Computed values

CrAg4 (P-1) was studied in GGA-PBEsol, where its formation energy equals 0.25 eV per atom. Within HSE, MgSbF<sub>5</sub> (Immm, No. 71) is found to have a formation energy of -2.81 eV per atom. Within RPA@r²SCAN, MoInOF<sub>2</sub> (P4/mmm, No. 123) is found to have a formation energy of -1.58 eV per atom. Na<sub>2</sub>O (disodium oxide) (P6<sub>3</sub>mc, No. 186) was studied in r²SCAN+rVV10 (remark: doubtful: it includes the strain energy of another functional's geometry), where its formation energy equals -1.33 eV per atom. As measured, Na2O (anti-fluorite, Fm-3m) has a formation enthalpy of -99.4 kcal/mol (298 K). Mg<sub>2</sub>LaBiO<sub>6</sub> (R3, No. 146) was studied in MS0, where its formation energy equals -2.42 eV per atom. Ba<sub>3</sub>FeRuO<sub>8</sub> (R3m, No. 160) was studied in r²SCAN, where its formation energy equals -2.14 eV per atom. Within DFT-LDA, Ba<sub>2</sub>AgAuIn (Pmmn, No. 59) (remark: doubtful: it includes the strain energy of another functional's geometry) is found to have a formation energy of -0.51 eV per atom. Within rVV10, Cu3ScAl2Se6 (C2) is found to have a formation energy of -0.66 eV per atom. CdRuNi<sub>2</sub>C (P4/mmm, No. 123) was studied in WC (remark: doubtful: it includes the strain energy of another functional's geometry), where its formation energy equals 0.04 eV per atom. Within r²SCAN, AgIn6Sb (P4/mmm) is found to have a formation energy of 0.06 eV per atom. MgBePb<sub>2</sub>P<sub>4</sub> (I-4, No. 82) was studied in MS0, where its formation energy equals -0.12 eV per atom. Zr<sub>4</sub>FeAl<sub>2</sub>O (P-3m1, No. 164) was studied in GGA-PBEsol, where its formation energy equals -0.79 eV per atom. Within RPA@r²SCAN, SnS (tin(II) sulfide) (Pmn2<sub>1</sub>, No. 31) (remark: doubtful: it includes the strain energy of another functional's geometry) is found to have a formation energy of -0.47 eV per atom. Experiment gives SnS (Pnma) a formation enthalpy of -105 kJ/mol. Within mBEEF, Ti<sub>3</sub>SeTe<sub>5</sub> (P3m1, No. 156) (remark: doubtful: it includes the strain energy of another functional's geometry) is found to have a formation energy of -0.80 eV per atom. Within r²SCAN, ordered PbSe<sub>0.5</sub>S<sub>1.5</sub> (Cmmm, No. 65) is found to have a formation energy of -0.41 eV per atom. Zn2Sn4Se5Te (P3m1) was studied in WC (remark: doubtful: it includes the strain energy of another functional's geometry), where its formation energy equals -0.41 eV per atom. Within WC, TlGaF<sub>6</sub> (R-3, No. 148) (remark: doubtful: it includes the strain energy of another functional's geometry) is found to have a formation energy of -2.16 eV per atom. Within r²SCAN+D3(BJ), C<sub>5</sub>H<sub>5</sub>FAtN (P2<sub>1</sub>/m, No. 11) is found to have a formation energy of -0.27 eV per atom. VAu<sub>2</sub>Ag<sub>6</sub> (C2/m, No. 12) was studied in GGA-PBEsol (remark: not the ground state), where its formation energy equals 0.06 eV per atom. YZn3Al2 (Cmmm) was studied in BLYP (remark: doubtful: it includes the strain energy of another functional's geometry), where its formation energy equals -0.36 eV per atom. Ga<sub>4</sub>Al<sub>4</sub>Sb<sub>5</sub>As<sub>3</sub> (P3m1, No. 156) was studied in optPBE-vdW, where its formation energy equals -0.25 eV per atom. C18H10Te2 (P21/c) was studied in r²SCAN+D3(BJ), where its formation energy equals 0.06 eV per atom. SnHg<sub>3</sub>Se<sub>4</sub> (I-42m, No. 121) was studied in HSE, where its formation energy equals -0.24 eV per atom. Within LAK, Sr<sub>2</sub>FeTaO<sub>6</sub> (P4/mmm, No. 123) (remark: doubtful: it includes the strain energy of another functional's geometry) is found to have a formation energy of -3.00 eV per atom.